Calculated properties

[r²SCAN] Rh2TiSi (I4/mmm, no. 139): bulk modulus B_0 = 237 GPa
[r²SCAN] V6CrCo (Cmmm, no. 65): formation enthalpy = -0.04 eV/atom
[r²SCAN] Tl2Cr2US6 (C2/m): average Tl Bader charge = 0.64 e, average Cr Bader charge = 1.39 e, average U Bader charge = 2.11 e, average S Bader charge = -1.03 e
[r²SCAN] Ca7In2Ga (C2/c): volume per atom = 33.2 Å^3/atom